First-principles data

Calculations on the reaction Al(C2H5)2(acac)* → Al(C2H5)(acac)* + C2H5* on Al/Cu-terminated θ-CuAl2(101) (acac: acetylacetonate) with RPBE//rev-vdW-DF2 (remark: the saddle has no imaginary mode on a rigid slab; the surface itself rearranges; the barrier may be too low, as DFT didn't follow the whole path; the barrier may be far too high, as the path may not begin at the reactant's lowest pose; the reactant is unbound in this method, so this means little) yield an activation barrier from the adsorbed reactant of 1.11 eV.
With rev-vdW-DF2, we obtain for the reaction CCHCHC(O)CCHCHC* → CCHCHCCCHCHC* + O* on Pt(111) (remark: this method missed its lab check) an activation barrier from the adsorbed reactant of 1.38 eV.
Calculations on the step Al(CH3CH(CH2)CH3)* → Al* + CH3CH(CH2)CH3* on the (110) face of RuAl, Al/Ru-terminated with RPBE//rev-vdW-DF2 yield an activation barrier from the adsorbed reactant of 1.26 eV.
With rev-vdW-DF2, we obtain for the reaction Mo(PhEt)2* → Mo(PhEt)* + PhEt* on Mo(321) precovered with 7.8 H per nm² (1.67 nm² cell, PhEt: ethylbenzene) (remark: this method missed its lab check on clean surfaces' barriers; an adsorbate's ring lies on the surface, and has nearly left its metal; DFT didn't follow the whole path) an activation barrier from the adsorbed reactant of 0.46 eV.
With optB88-vdW//rev-vdW-DF2, we obtain for the reaction CH3CH(CH3)OH* → CH3C(CH3)OH* + H* on Rh(111) precovered with 1.9 acac per nm² (1.57 nm² cell, acac: acetylacetonate) (remark: the same calculation in rev-vdW-DF2 missed its lab check on clean surfaces' barriers; the barrier may be too high, as the path starts above the reactants' lowest state) an activation barrier from the adsorbed reactant of 1.29 eV.
With r²SCAN+rVV10//rev-vdW-DF2, we obtain for the surface reaction SiHCl3* → SiCl3* + H* on silicon-terminated TaSi2(10-12) precovered with 3.9 N(CH3)2/nm² (cell cross-section 1.53 nm^2) (remark: the same calculation in rev-vdW-DF2 missed its lab check on clean surfaces' barriers; the barrier may be too low, as DFT didn't follow the whole path) an activation barrier from the adsorbed reactant of 1.33 eV and an energy of the transition state relative to the gas-phase reactant of 0.98 eV.
With r²SCAN+rVV10//rev-vdW-DF2, we obtain for AlH(CH3)2* dissociation to Al(CH3)2* + H* on the Al/Sc termination of Al3Sc(111), Cp-precovered at 3.0 nm⁻² (cell cross-section 2.03 nm^2) (remark: the same calculation in rev-vdW-DF2 missed its lab check on clean surfaces' barriers; the surface itself rearranges; may include a further rebuilding of the surface) an activation barrier from the adsorbed reactant of 0.03 eV, a reverse activation barrier from the separately adsorbed products of 0.35 eV and an energy of the transition state relative to the gas-phase reactant of -1.35 eV.
Calculations on the elementary step Si2Cl6* → 2 SiCl3* on a CoSi(100) slab exposing both Co and Si and precovered with 3.4 PF3/nm² (cell cross-section 1.17 nm^2) with rev-vdW-DF2 (remark: this method missed its lab check on clean surfaces' barriers; the barrier may be far too high, as the path may not begin at the reactant's lowest pose; further bonds break past the saddle) yield an activation barrier from the adsorbed reactant of 1.87 eV, an energy of the transition state relative to the gas-phase reactant of 0.82 eV and an energy of the transition state less that on the clean surface, both relative to the gas of 2.32 eV.